Formula	Space group	System	Functional	Remark	Ionization potential [eV]
ErY2CuO6	C2/m	(111) surface	r2SCAN	4f levels left out	5.75
monoclinic Ba4F23Nb3(010) slab	Cc, monoclinic	-	r2SCAN	-	8.61
tetragonal AgInMg2S4(102) slab	I-42m, tetragonal	-	r2SCAN+rVV10	-	5.86
tetragonal GdN4PSi(001) slab	I-4, tetragonal	-	r2SCAN	-	5.42
monoclinic O4Sn3(100) slab	P2_1/c, monoclinic	-	r2SCAN+rVV10	-	5.31
tetragonal Cu3O4Rb(001) slab	P4/mmm, tetragonal	-	r2SCAN+U+rVV10	-	3.79
Sr2LaMoO5N	Cmc21	(110) surface	r2SCAN	-	4.97
orthorhombic Ba3Cu2F3LiSSe2(201) slab	Pmmn, orthorhombic	-	r2SCAN	-	3.54